{"compound": "Al2Co2NiPt", "space_group": "P4mm", "system": "(110) slab, 3.9-Å-thick slab", "method": "r²SCAN", "E_surf [J/m²]": 1.9}
{"compound": "MnNbRuTi", "space_group": "P4mm", "system": "(110) slab, 10.7-Å-thick slab", "method": "PET-OMat-S (machine-learned potential)", "E_surf [J/m²]": 2.5}
{"compound": "Fe3Mn2Ni2Pd3", "space_group": "P4mm", "system": "(110) slab, 7.6-Å-thick slab", "method": "r²SCAN", "remark": "not the ground state", "E_surf [J/m²]": 1.8}
{"compound": "3R-CaGe2", "space_group": "R-3m", "system": "(11-20) surface, 7.9 Å film", "method": "r²SCAN", "E_surf [J/m²]": 1.0}